formula & space group & functional & arithmetic mean of the Voigt and Reuss shear moduli [GPa] & Young's modulus (Voigt–Reuss–Hill average) [GPa] & C11 [GPa] & C12 [GPa] & C13 [GPa] \\
\hline
AsIn3P2 & No. 119 & PBEsol & 30.25 & 78.26 & 110.7 & 29.14 & 50.06 \\